ωB97M-V/SMD//B3LYP-D4 gives the aqueous cleavage of the Si-N bond of Si(OSiH3)2(NH2)-NHSiH3 (a cluster model of silicon oxynitride) by HF with H3PO4 (3 further explicit waters, etchant at 1 mol/L, its parts already together, associative path) (remark: this method missed its lab check) an Eel(INT3, adduct) − Eel(separated reactants) of -175.8 kJ/mol, a ΔE_elec of TS4 (Si–O cleavage) vs. separated reactants of -113.7 kJ/mol, an electronic energy ΔE of the fourth reaction intermediate (adduct) referenced to infinitely separated reactants of -117.5 kJ/mol, an electronic energy of the fifth transition state relative to the separated reactants (Si-O forms) of -94.2 kJ/mol, an electronic energy of the 5th intermediate (adduct) minus the sum of the electronic energies of the isolated reactants of -137.3 kJ/mol and an electronic energy of the sixth transition state relative to the separated reactants (H transfer) of -127.2 kJ/mol. HSE06 on r2SCAN geometries gives an O atom (bonded to 1 In and 3 Zn at 1.93 to 2.23 Å) in amorphous In-Zn mixed oxide with a molar In-to-Zn ratio of 1:5 (defect-free quenched configuration #5) (remark: such values missed their lab check; a learned potential made the glass) a C_Q(¹⁷O) of 1.97 MHz. r2SCAN gives an H atom (neighbours Zn at 1.75 Å (which has 3 O), In at 2.12 Å (5 O), Zn at 2.15 Å (4 O); nearest O at 2.75 and 2.92 Å) at an O vacancy holding one H (charge -1; as H on metal; the missing O was bonded to 1 In and 3 Zn; nearest metals Zn at 2.0 Å, Zn at 2.2 Å, In at 2.2 Å, Zn at 2.4 Å and Zn at 3.2 Å) in a-InGaZnO (In:Ga:Zn = 2:1:3) (remark: such values missed their lab check, which had only other elements; a learned potential made the glass; it may ionize in a larger cell; metals trap two of the electrons, and in HSE06 such forms are almost never as stable as charge +1) a ²H quadrupole coupling constant C_Q of 0.033 MHz and a quadrupolar asymmetry of 0.71. rev-vdW-DF2 predicts that the band of the O-H stretch of weakly hydrogen-bonded OH bonded to Si (one mode per cell) at the reacting site after the step O-H* + O-Hf(NEtMe)3* → (O)2Hf(NEtMe)2* + HNEtMe (earlier: Hf(NEtMe)4 binds at O-H and loses NEtMe as HNEtMe) on amorphous SiO2 with 4.1 OH per nm² (1.5 nm² cell) (remark: such values missed their lab check in r2SCAN+rVV10; one small patch, and a learned potential made the glass; the product may have lower forms) has an ω_harm of 3625 1/cm. r2SCAN+rVV10 gives the removal of one surface atom as NH3(g) on slab of AlN(0001) passivated with OH on ¾ of its uppermost Al atoms and H2O on the remaining ¼, at an added HCl coverage of 8.0 per nm² (surface unit cell of 1.00 nm²) (remark: not checked against measurements; a rebuilt layer, which a real surface needn't reach; an upper bound; the polar slab has an unscreened field; the starting surface has a lower form) a lowest-energy removal cost among the sites examined, any ligands taken off the surface of 1.50 eV. rev-vdW-DF2 gives the dissociation step *Pt(CH2CHCH2)(CH2CHCH) → *Pt(CH2CHCH2) + *CH2CHCH on the (111) facet of Pt a Pt-C bond length in the transition state (breaking bond) of 2.64 Å, a TS imaginary mode frequency with a frozen slab (absolute value) of 184 1/cm, a net atomic Bader charges summed over the adsorbate in the transition state of 0.07 e and a ZPE correction to the forward barrier of -0.03 eV. RPBE on r2SCAN geometries gives Rh impurity in TiSi2 (titanium disilicide) (Cmcm) (Δμi ≤ 0 and vacancy E_f ≥ 0 as the only bounds on the rich limits, no limits from other compounds) (remark: the same calculation in r2SCAN missed its lab check) an equilibrium activation energy for diffusion by the Ti vacancy mechanism, relative to its most stable site (Ti-rich limit) of 9.15 eV, an activation energy for Si-vacancy-mediated diffusion at equilibrium under Ti-rich conditions, referenced to the most stable site of 1.30 eV, an activation energy for Ti-vacancy-mediated diffusion at equilibrium under Si-rich conditions, referenced to the most stable site of 5.70 eV and an equilibrium activation energy for diffusion by the Si vacancy mechanism, relative to its most stable site (Si-rich limit) of 1.99 eV. r2SCAN+rVV10 gives the removal of one surface atom as H2O(g) on HF-covered fluorinated anatase TiO2(001) (4.7 terminal F and 4.7 adsorbed HF per nm²) (surface unit cell of 1.28 nm²) (remark: not checked against measurements; a rebuilt layer, which a real surface needn't reach; an upper bound) a lowest-energy removal cost among the sites examined, any ligands taken off the surface of 1.27 eV. rev-vdW-DF2 on r2SCAN+rVV10 geometries gives the reaction In-O + H2 → In-H + H-O of one molecule with one In-O bond in amorphous In2O3 (at one 2.23 Å bond picked as typical, with the attacked In bonded to 6 O, and the leaving O to 4 In at angles of 101°, 103° and 114° to the bond) (remark: barely checked against measurements; a learned potential made the glass; probably about 0.2 eV too low, to judge by coupled cluster on molecules; the search is unsure in glasses with a metal; reducing the cations instead may be far more favourable) a transition-state energy relative to the gas-phase molecule and pristine glass of 1.80 eV. optB88-vdW//rev-vdW-DF2 predicts that Ru(acac)2(CO)2 adsorbed on Ru(0001) precovered with 13.2 Al per nm² (1.59 nm² cell, acac: acetylacetonate) (remark: the same calculation in rev-vdW-DF2 missed its lab check on clean surfaces; the surface itself rearranges; the search may have missed a lower arrangement of the layer; it binds differently on the clean surface) has a weakening of adsorption relative to the clean surface (positive if weaker) of -0.93 eV. r2SCAN on r2SCAN+rVV10 geometries gives a slab model of the monoclinic ZrO2 (-111) surface (P21/c, free-standing, 6 cation layers) (bare slab, 2 Nd_Zr + 1 V_O per 44 Å² cell, Nd in the 2nd cation layer) (remark: not checked against measurements; includes a move of the O vacancy to the surface) an energy of solution of Nd from hexagonal Nd2O3, releasing monoclinic ZrO2 of 0.355 eV per Nd and a Δ(E_vac,near − E_vac,far) on doping (faces near to and far from the dopants) of -0.17 eV. B2GP-PLYP-D3(BJ)//ωB97X-D3(BJ) predicts that gaseous WO (name: tungsten monoxide) (remark: this method's mean absolute error is over its lab check's limit; includes a large, rough spin-orbit shift; a ground state's spin is unsure) has an adiabatic electron affinity of 0.84 eV. RPBE//rev-vdW-DF2 gives the reaction Rh(acac)(cod)* → Rh(CH3C(O)CHC(CH2)O)(cod)* + H* on Rh(111) precovered with 23.5 B per nm² (1.57 nm² cell, acac: acetylacetonate, cod: 1,5-cyclooctadiene) (remark: the layer has a lower arrangement that the search missed; the surface itself rearranges; the search may have missed a lower arrangement of the layer; it binds differently on the clean surface) a ΔΔE_TS (covered − clean, each vs. gas phase) of 0.11 eV. r2SCAN on HSE06 geometries gives the tin-carbon pair (Sn_Hf–C_O) in m-hafnium oxide (charge +1, spin 1/2, on the O site with 3 Hf at a mean 2.08 Å, about C1 symmetry, nucleus: O with 3 Hf at 2.10 to 2.16 Å, 2.72 Å from the atom with the most spin) (remark: this charge is never the stable one; in a test radical the isotropic part was over 25% off the all-electron value) an a_iso(¹⁷O) of -14.4 MHz and a ¹⁷O anisotropic hfi parameter (A∥ − a)/2 of -5.78 MHz. ωB97M-V//ωB97X-D3(BJ) predicts that the addition reaction VOCl3 + HI → V(OH)Cl3I in the gas phase (remark: not checked against measurements) has an enthalpy of reaction at 298 K of 84.6 kJ/mol, a Gibbs free energy of reaction at 100 °C and 1 bar of 137.6 kJ/mol, a Gibbs free energy of reaction at 200 °C and 1 bar of 152.0 kJ/mol, a Gibbs free energy of reaction at 300 °C and 1 bar of 166.3 kJ/mol and a Gibbs free energy of reaction at 400 °C and 1 bar of 180.6 kJ/mol. LAK on r2SCAN geometries gives an In atom (bonded to 5 O; to 6 O without the defect; 2.28 Å from the defect) at an O vacancy with one H 2.8 Å away (charge -1; as H on metal; the missing O was bonded to 3 In; the metals nearest to the vacant site are In at 1.6 Å, In at 1.8 Å, In at 2.3 Å, In at 3.2 Å and Ga at 3.6 Å) in a-InGaZnO (In:Ga:Zn = 3:1:1) (remark: such values missed their lab check, which had only other elements; a learned potential made the glass; it may ionize in a larger cell; metals trap two of the electrons, and in HSE06 such forms are almost never as stable as charge +1) a quadrupole coupling constant C_Q of ¹¹⁵In of -365 MHz. HSE06 on HSE06+D3(BJ) geometries predicts that an S atom (bonded to 3 Mo at 2.35 to 2.37 Å; 3.1 Å from the defect's centre; 1.5 Å into the monolayer MoS2 from the other interface) at an S vacancy (charge -2; spin moment 2 μB; 1.5 Å into the monolayer MoS2 from the interface) in a stack of a-HfO2-coated MoS2 monolayer (remark: one small model of the interface) has a S IAO charge (ground state) of -0.22 e. rev-vdW-DF2 predicts that SiH3SiH2 on the Co/Si-terminated (100) surface of CoSi at an initial CH2CHCH2 coverage of 3.4 nm⁻² (1.17 nm² surface supercell) (remark: the layer rearranges into a higher form than its reference, and a lower one may exist) has a net QTAIM charge on the adsorbate of -0.03 e, an adsorption-induced work function change of 0.35 eV and a largest harmonic frequency of the adsorbed species of 2125 1/cm. ωB97M-V//ωB97X-D3(BJ) gives the gas-phase dissociative ionization e⁻ + SbMe2(NiPr2) → SbMe(NiPr2)⁺ + CH3 + 2 e⁻ (remark: not checked against measurements) a thermochemical threshold at 0 K of 8.68 eV. r2SCAN+rVV10 gives the removal of one surface atom as AlF3(g) on restructured amorphous Al2O3 surface bearing OH groups following uptake of 3.6 HF per nm² (surface unit cell of 1.11 nm²) (remark: not checked against measurements; a rebuilt layer, which a real surface needn't reach; an upper bound; one patch of a glass that a learned potential made) a lowest-energy removal cost among the sites examined, any ligands taken off the surface of 4.53 eV. r2SCAN gives (11-20) cleavage of IrAl3 (P6_3/mmc) (Na3As-type, cleaved between atomic planes spaced 2.13 Å apart, both surfaces Ir/Al-terminated) a rigid-body separation energy E_sep at a crack opening of 1.05 Å of 2.114 J/m2, a rigid-body separation energy E_sep at a crack opening of 1.4 Å of 2.549 J/m2, a rigid-body separation energy E_sep at a crack opening of 1.9 Å of 2.850 J/m2, a rigid-body separation energy E_sep at a crack opening of 2.6 Å of 3.025 J/m2, a rigid-body separation energy E_sep at a crack opening of 3.6 Å of 3.116 J/m2 and a rigid separation energy in the large-separation limit of 3.146 J/m2. optB86b-vdW on r2SCAN geometries gives vacancy-assisted rhodium migration in Os (osmium) (P6_3/mmc) (occupying the Os lattice site, associated with a missing Os atom) (remark: not checked against measurements) a migration barrier within the (001) plane of 3.07 eV, an Em (3D), upper bound of 3.22 eV, a peak energy of the highest impurity–vacancy exchange step, measured from the most strongly bound impurity–vacancy pair of 2.57 eV and a vacancy–solute binding energy, positive for attraction of 0.17 eV. r2SCAN ΔSCF on HSE06 geometries predicts that a Si atom (bonded to 1 H at 1.50 Å and 4 O at 1.68 to 1.76 Å; bonded to the added H; 3.3 Å into the amorphous SiO2 from the interface) at interstitial H (charge -1; 4.5 Å into the amorphous SiO2 from the interface) in a stack of SiO2 on Si0.75Ge0.25(001) strained to Si (remark: atoms' shifts narrowly missed their lab check; one small model of the interface; the alloy is an ordered stand-in; the frozen core made Si's shifts 12% too large in test molecules) has a Si 2p CLS vs. the same atom with the defect absent of -2.09 eV. harmonic transition-state theory on r2SCAN+rVV10//rev-vdW-DF2 predicts that the reaction IrCl(CO)3* → IrCl(CO)2* + CO* on Al/Ir-terminated IrAl(110) precovered with 2.0 CH3CH(CH2)CH3 per nm² (1.02 nm² cell) (remark: the same calculation in rev-vdW-DF2 missed its lab check on clean surfaces' barriers; a bond is so stretched that an adsorbate may be little more than its pieces; an adsorbed state may be short-lived; it may split as it lands; may be too fast, as any rise to the separated fragments isn't counted; further bonds break past the saddle) has a base-10 logarithm of the forward reaction rate constant in s⁻¹ at 200 °C of 7.5, a base-10 logarithm of the forward reaction rate constant in s⁻¹ at 300 °C of 8.5 and a base-10 logarithm of the forward reaction rate constant in s⁻¹ at 400 °C of 9.2.